Formula  System  Theory  Vacuum work function [eV]
S2 Ta1  2D sheet, two monolayers stacked with a 180° twist, sulfur over hollow sites  DFT (LDA)  6.19
C  2D sheet, bilayer, parallel stacking, C over C  WC  4.57
Nb1 S2  2D sheet, parallel bilayer, S-on-Nb stacking  rVV10  5.49